First-principles data

Formula & Space group & Functional & Result \\
\hline
RbNaPH & P3m1 & r2SCAN+rVV10 shifted to the HSE06 gap & n(0) 2.08; ion-clamped dielectric constant 4.33; optical constant n at 589 nm 2.38; Δn(λ → ∞) 0.079; birefringence at 589 nm 0.304; absorption threshold for vertical transitions at α = 1 μm⁻¹ 2.17 eV \\
RbNa2BiF6 (rubidium sodium bismuth fluoride) & R3 & r2SCAN shifted to the HSE06 gap with spin–orbit coupling & n(0) 1.54; ion-clamped dielectric constant 2.36; optical constant n at 589 nm 1.56; Δn(λ → ∞) 0.026; birefringence at 589 nm 0.029; Abbe's number 39 \\
Fr2NaCoH6 & P-3m1 & r2SCAN shifted to the HSE06 gap & n(0) 1.73; ion-clamped dielectric constant 3.00; optical constant n at 589 nm 1.77; Δn(λ → ∞) 0.028; birefringence at 589 nm 0.032; Abbe's number 29 \\
FrVTeO6 & Imma & r2SCAN shifted to the HSE06 gap & n(0) 2.34; ion-clamped dielectric constant 5.48; optical constant n at 589 nm 2.55; Δn(λ → ∞) 0.315; birefringence at 589 nm 0.454; Abbe's number 6.8 \\
C2H7N4SBr & P-1 & r2SCAN+rVV10 shifted to the HSE06 gap & n(0) 1.81; ion-clamped dielectric constant 3.29; optical constant n at 589 nm 1.86; Δn(λ → ∞) 0.330; birefringence at 589 nm 0.373; Abbe's number 24 \\
RbDy(CO3)2 & C2/c & r2SCAN shifted to the HSE06 gap & n(0) 1.64; ion-clamped dielectric constant 2.70; optical constant n at 589 nm 1.66; Δn(λ → ∞) 0.111; birefringence at 589 nm 0.115; Abbe's number 62 \\
Ba8V7O22 (barium vanadium oxide) & C2/m & r2SCAN+U shifted to the HSE06 gap & n(0) 2.15; ion-clamped dielectric constant 4.64; optical constant n at 589 nm 2.70; Δn(λ → ∞) 0.180; birefringence at 589 nm 1.148; absorption threshold for vertical transitions at α = 1 μm⁻¹ 2.18 eV \\
RbPaN2 (rubidium protactinium nitride) & R-3m & r2SCAN shifted to the HSE06 gap & n(0) 2.37; ion-clamped dielectric constant 5.62; optical constant n at 589 nm 2.50; Δn(λ → ∞) 0.330; birefringence at 589 nm 0.394; Abbe's number 13 \\